Simulation summary

LAK on r²SCAN geometries gives a Ga atom (bonded to 4 O at 1.80 to 1.91 Å) (the lower in coupling of 2 such) in amorphous InGaZnO4 of low density (5.53 g/cm³) (defect-free, quenched sample 5) (remark: such values missed their lab check; a learned potential made the glass) a NQCC C_Q for Ga-71 of 18.7 MHz.